compound & symmetry & theory & photon energy at which the absorption coefficient reaches 1 μm⁻¹ [eV] \\
\hline
Fe17O18 & P-1 & r2SCAN+U with independent particles and r2SCAN+U's gap, where absorption reaches 1 per μm & 1.43 \\